{"formula": "the reaction Ru(Me-amd)* → Ru(CH3NC(CH3)NCH2)* + H* on Ru(0001)", "case": "Me-amd: N,N'-dimethylacetamidinate", "xc": "rev-vdW-DF2", "remark": "this method puts whole depositions too far uphill", "reaction energy (each species adsorbed separately) [eV]": -0.42}
{"formula": "cyclo[CCCCH(O)CHCH]* → CCHCHCH(O)CC* on Mo(321)", "xc": "r2SCAN+rVV10//rev-vdW-DF2", "remark": "not checked against measurements", "reaction energy (each species adsorbed separately) [eV]": -0.49}
{"formula": "non-crystalline SiO₂ with 4.1 surface OH groups per square nanometer", "case": "reaction Mo(cht)(CO)3 → Mo(cht)(CO)2* + CO (Mo(cht)(CO)3 = tricarbonyl(cycloheptatriene)molybdenum) at a full inhibitor layer of trimethoxy(propyl)silane (bound by Si(nPr)(OMe)3 + H* → SiC5H13O2* + CH4O; 2.8 per nm²), less one molecule per cell,, 1.45 nm² of surface per supercell", "xc": "rev-vdW-DF2//r2SCAN+rVV10", "remark": "not checked against measurements; one patch of a glass that a learned potential made; the slab has a lower form", "reaction energy (from the separated reactants to the adsorbed products) [eV]": 0.62, "reaction energy (from the separated reactants to the separated products) [eV]": 0.88}